When orthorhombic Ir1 Te3 Y4 [Cmmm, orthorhombic] is calculated with r2SCAN+rVV10, the ΔE_f is -1.40 eV per atom.